Simulation summary

Task: estimate the the study of a defect (r2SCAN, against HSE06's band edges) result for interstitial H in InI (Cmcm).
Answer: defect formation energy at mid-gap under the most favorable growth conditions 1.64 eV

Task: estimate the r2SCAN+rVV10 result for Sb4Te3Se3 (Cm).
Answer: bulk modulus 32 GPa

Task: estimate the an estimate of Ce³⁺'s light (r2SCAN+U ΔSCF and a learned potential's force constants) result for SrBaSiO4 (P3, #143) (remark: in a strongly distorted host).
Answer: estimated Stokes shift for trivalent cerium 0.25 eV and estimated FWHM of each of the two Ce³⁺ emission bands at 300 K 204 meV

Task: estimate the DFT (r2SCAN) result for the (100) AlOsRe4WV3 surface (I4/mmm, #139).
Answer: γ_surf 3.27 J/m²

Q: What does r2SCAN+U give for WTeO6 (P21/c, #14)?
A: The shear modulus μ is 93 GPa and the elastic modulus is 203 GPa.

Task: estimate the r2SCAN+rVV10 result for SnGe17As2 (R3m).
Answer: Wulff shape elongation 1 and fractional area of the dominant set of symmetry-equivalent faces on the Wulff polyhedron 77 %

Task: estimate the DFT (r2SCAN) result for the (10-11) CaAs2O6 surface (P-31m, #162).
Answer: ionization energy 7.39 eV

Task: estimate the DFT (r2SCAN) result for beta′-molybdic anhydride.
Answer: ε∞ (r2SCAN) 5.48
In the lab, MoO3 (Pnma) shows an electronic permittivity of 5.31.

Q: What does DFT (r2SCAN) give for the (01-13) dititanium carbide surface (P-3m1, #164)?
A: The γ_surf is 2.12 J/m².

Task: estimate the r2SCANh result for Ta16Ca7TeO48 (I4/mmm, #139).
Answer: ΔEf -3.12 eV/atom

Q: What does r2SCAN+rVV10 give for CuBa4Na3Te4F4 (P-42m, #111)?
A: The ρ_calc is 5.09 g/cm3, the decomposition energy (negative if stable) is 36 meV/atom and the cohesive energy is 4.29 eV/atom.

Task: estimate the DFT (r2SCAN) result for W5B2S (I4/mcm, #140).
Answer: net magnetic moment μ 0.00 μ_B/atom

Task: estimate the DFT-PBEsol result for the (10-10) chromium aluminium carbide MAX phase surface (non-spin-polarized).
Answer: γ_surf 2.31 J/m²

Task: estimate the HSEsol result for Al7Ga8Ag16LaSe32 (P-4, #81).
Answer: volume 24.5 Å3/atom

Task: estimate the r2SCAN+rVV10 result for MgAl2Te4 (I-4).
Answer: volume 32.3 Å3/atom

Task: estimate the r2SCAN+rVV10 result for CaHg2Cd2O5HF (C2/m, #12).
Answer: net magnetic moment μ 0.00 μ_B/atom

Task: estimate the DFT (r2SCAN) result for PtMg (Pm-3m, #221).
Answer: net magnetic moment μ 0.00 μ_B/atom

Task: estimate the DFT (r2SCAN) result for MgCdTe2 (Cmmm).
Answer: net magnetic moment μ 0.00 μ_B/atom

Task: estimate the r2SCAN+rVV10 result for the (031) Cd2HgRb2Te4 surface (I222, #23) (remark: perhaps lowered by a distortion).
Answer: γ_surf 0.31 J/m²

Q: What does r2SCAN+U give for CrMgBa2O6 (Fm-3m, #225)?
A: The ρ_calc is 5.94 g/cm3 and the decomposition energy (negative if stable) is 116 meV/atom.

Task: estimate the DFT (r2SCAN) result for Cu31S16 (P1, #1).
Answer: bulk modulus 96 GPa

Q: What does hybrid DFT (HSE06) give for ZrCuCaLiF8 (I-4, #82)?
A: The calculated VBM–CBM gap is 3.91 eV.

Q: What does DFT (r2SCAN) give for Sr2PtO2H2S2 (C2/m, #12)?
A: The shear modulus μ is 22 GPa and the elastic modulus is 58 GPa.

Task: estimate the r2SCAN+rVV10 result for the (014) ZnMgCuTe3 surface (P-1, #2).
Answer: γ_surf 0.30 J/m²

Task: estimate the DFT (r2SCAN) result for the (100) surface of Ni4TlPb4Bi8 (P21) (no spin).
Answer: E_vac − EF 3.72 eV

Task: estimate the HSE06+D3 result for AlSc2MgO5F (R3m, #160).
Answer: ΔEf -3.47 eV/atom

Task: estimate the r2SCAN+rVV10 result for HgAg2SiTe3Se (Cm, #8).
Answer: ρ_calc 6.42 g/cm3, decomposition energy (negative if stable) 45 meV/atom and cohesive energy 2.91 eV/atom

Task: estimate the DFT (r2SCAN) result for CuLaGeN (P4/nmm, #129).
Answer: ρ_calc 7.25 g/cm3, decomposition energy (negative if stable) -34 meV/atom, cohesive energy 4.98 eV/atom and DOS at EF 0.21 per eV per atom

Q: What does DFT (r2SCAN) give for Sc6HfSe8 (Fm-3m)?
A: The ΔEf is -1.80 eV/atom.

Task: estimate the DFT (r2SCAN) result for Sc2Mg2O5 (Cmcm, #63).
Answer: ρ_calc 3.82 g/cm3, decomposition energy (negative if stable) 102 meV/atom and cohesive energy 6.21 eV/atom

Q: What does r2SCAN+rVV10 give for WSi2N4 (P63/mmc, #194)?
A: The calculated VBM–CBM gap is 2.45 eV.

Q: What does r2SCAN+rVV10 give for CaLaAlGeTe2 (R-3m)?
A: The ΔEf is -1.19 eV/atom.